Computed values

When the barium oxide Ba₃O (P6₃/mcm) is calculated with r²SCAN, the shear modulus is 7 GPa and the Young's modulus of elasticity is 19 GPa.
When AuAs2 (C2/c) is calculated with r²SCAN, the r2SCAN superconducting gap anisotropy on the Fermi surface is 57 %, the coherence length ξ of the defect-free superconductor calculated with the r2SCAN functional is 234 nm, the intrinsic London penetration depth calculated with r²SCAN is 56 nm, the twice the first moment of the Eliashberg function α²F(ω) in r2SCAN is 129 meV² and the ω_log is 8.7 meV.